Simulation summary

amorphous In-Ga-Zn oxide (In:Ga:Zn = 1:4:1), O atom (neighbours Ga at 1.83 Å (which has 5 O), Ga at 1.90 Å (3 O), Ga at 1.92 Å (5 O); 2.64 Å from the defect) at an O vacancy holding one H (charge -1; as H on metal; the missing O was bonded to 1 In and 2 Ga; nearest metals Ga at 1.4 Å, In at 1.9 Å, Ga at 2.1 Å, In at 3.4 Å and Ga at 3.5 Å) by HSE06 on r2SCAN geometries (remark: such values missed their lab check; a learned potential made the glass; metals trap two of the electrons, and in HSE06 such forms are almost never as stable as charge +1) => oxygen-17 quadrupolar coupling C_Q 5.55 MHz, electric-field-gradient (EFG) asymmetry η 0.31